According to DFT (r2SCAN), nickel-site antimony (Sb_Ni) in Ni2Mn3O8 (C2/m) (1 in 8) has an a of 9.530 Å, a unit cell dimension b of 5.704 Å, a lattice parameter c of 4.881 Å, an avg. dopant–NN distance (5 neighbors) of 2.149 Å and a ΔV/V (per-atom volumes) of 3.811 %.